DFT results

hybrid DFT (HSE06) run on BiAg₂NaBrCl₅ (P1) (remark: doubtful: it includes the strain energy of another functional's geometry) finished: energy of mixing from NaAg2BiBr6 and NaAg2BiCl6 in the R3 structure = 1.510 meV/atom